Crystal & Symmetry & System & Theory & Result \\
\hline
MgPtPd$_{4}$ & Cmmm, #65 & (010) surface, 11.6 Å film & DFT-PBEsol & work function 5.10 eV \\
Cu$_{2}$ZnAlSe$_{4}$ & I$\bar{4}$2m, #121 & neutral Se interstitial, 32-atom cell & r2SCAN+SOC & density of states within about 0.4 eV of the Fermi level 0.467 states/eV per atom \\
Y$_{3}$Sb$_{2}$Se & P$\bar{3}$m1, #164 & (11$\bar{2}$0) surface, 8.5 Å film & DFT-r2SCAN & work function 3.50 eV \\
trigonal ordered Rb$_{0.5}$K$_{2.5}$As(11$\bar{2}$0) slab & P3m1 & 5.8 Å film & HSEsol & calculated smallest direct gap 0.403 eV \\